Calculated properties

We ran DFT (PBEsol) on a neutral W-on-Mo antisite in W7Mo (space group Im-3m) (32-atom cell) and found that its density of states N(E) averaged over approximately EF ± 0.4 eV is 0.490 states/eV per atom.

We ran PET-OMat-S (machine-learned potential) on CoNiCuAl2 (space group P3m1, trigonal) and found that its K0 is 136 GPa.

We ran SevenNet-0 (machine-learned potential) on the neutral point defect Si_Sn in GeSi4C4Sn (space group I-4, tetragonal) (40-atom cell, from the pure elements) and found that its ΔEf is -1.11 eV.

When the (11-20) ordered ScSe0.5S0.5 surface (space group P63/mmc, hexagonal) (3.7 Å film) is calculated with r2SCAN meta-GGA, the vacuum work function is 3.73 eV.

We ran HSE06 hybrid DFT on the neutral point defect Va_Se (site 1 of 3) in a sheet of HfZrSSe3 (48-atom cell) (remark: doubtful) and found that its electron affinity χ is 4.78 eV.

We ran HSE06 hybrid DFT on the (001) FePt2Ni6 surface (space group C2/m, monoclinic) (21.6 Å film) (remark: doubtful: the cells may be in different spin or electronic states, so their differences needn't come from the stated change) and found that its net magnetic moment μ is 1.02 Bohr magnetons per atom.

We ran DFT (PBEsol) on MgVN2 (space group R-3m, rhombohedral) and found that its formation energy is -1.08 eV atom⁻¹.

When the neutral point defect Va_Sr in SrCa2Au (space group P4/mmm, tetragonal) (32-atom cell) is calculated with OFR2, the density of states N(E) averaged over approximately EF ± 0.4 eV is 0.923 states/eV per atom.

When the point defect In_Sc in wolframite-type ScTaO4 (1 in 8) is calculated with r2SCAN meta-GGA, the computed maximum bandgap in the neighbourhood of the Fermi energy is 4.489 eV and the computed E_gap (HOMO-LUMO) is 4.489 eV.

We ran HSE06 hybrid DFT on the point defect S_Te (4-fold site) in Nb3Sb2Te5 (space group I-43m, cubic) (1 in 20) and found that its computed maximum bandgap in the neighbourhood of the Fermi energy is 1.248 eV and its computed E_gap (HOMO-LUMO) is 1.248 eV.

When the point defect Ni_Nb in Nb2O5 (space group P-1, triclinic) (1 in 8) is calculated with DFT (PBEsol) (remark: doubtful: it relaxed to a cell whose proportions differ from the given one's by over 8%), the energy of substitution is 10.13 eV.

When Fe3PtNi3 (space group I4mm, tetragonal) is calculated with HSE06 hybrid DFT (remark: doubtful: it includes the strain energy of another functional's geometry), the formation energy is -0.22 eV atom⁻¹.

When Zr6RuSe2 (space group P-62m) is calculated with DFT (PBEsol), the K0 is 133 GPa.

When the neutral point defect Ti_Sb in Ti2TaSb (space group P42/mmc, tetragonal) (32-atom cell, from the pure elements) is calculated with MACE-MPA-0 (machine-learned potential), the ΔEf is 1.31 eV.

When Cs2NaFeH6 (space group P-3m1, trigonal) is calculated with r2SCAN meta-GGA (remark: doubtful: it includes the strain energy of another functional's geometry), the formation energy is -0.17 eV atom⁻¹.

When Cu8Li5Zn (space group C2/m, monoclinic) is calculated with r2SCAN+D3(BJ), the density of states N(E) averaged over approximately EF ± 0.4 eV is 0.277 states/eV per atom.

When Sr2Sn2ZnCdSb4 (space group Cm, monoclinic) is calculated with r2SCAN meta-GGA, the ρ_calc is 5.835 g/cm³, the mean nearest-neighbour distance is 2.965 Å, the length of lattice vector a is 17.46 Å, the unit-cell parameter b is 4.789 Å, the c-axis length is 7.335 Å and the angle β between the conventional lattice vectors a and c is 90.80 °.

We ran r2SCAN meta-GGA on Fe6Co5Ni (space group P-3m1, trigonal) and found that its net magnetic moment μ is 2.34 Bohr magnetons per atom.

When the (11-20) YGaGe surface (space group P3m1, trigonal) (6.2 Å film) is calculated with r2SCAN meta-GGA (remark: doubtful: the cell's symmetry or starting geometry may have kept it from a lower structure), the mean nearest-neighbour distance is 2.689 Å, the distance between the top and bottom atomic planes of the slab is 4.689 Å and the minimum atomic pair distance r_min is 2.451 Å.

When the (100) PtPd3Ni4 surface (space group I4/mmm, tetragonal) (9.4 Å film) is calculated with r2SCAN+rVV10, the density of states N(E) averaged over approximately EF ± 0.2 eV is 0.996 states/eV per atom, the spin polarization P close to the Fermi level is -69.84 % and the maximum spin magnetic moment on a single atom is 1.121 μ_B.

When the (11-20) surface of InAl3PAs3 (space group R3m) (6.1 Å film) is calculated with HISS, the computed Eg^dir is 1.335 eV.

When the neutral point defect Va_O (site 2 of 3) in CaMg3O4 (space group Pmmm, orthorhombic) (32-atom cell) is calculated with DFT-LDA, the computed maximum bandgap in the neighbourhood of the Fermi energy is 2.534 eV and the computed E_gap (HOMO-LUMO) is 2.534 eV.

When the (10-10) HfAu2Al surface (space group P63/mmc, hexagonal) (3.8 Å film) is calculated with DFT (PBEsol), the surface energy σ is 1.93 J/m^2.

We ran SOGGA on FeCo2S4 (space group I41/amd) and found that its density of states N(E) averaged over approximately EF ± 0.4 eV is 0.658 states/eV per atom.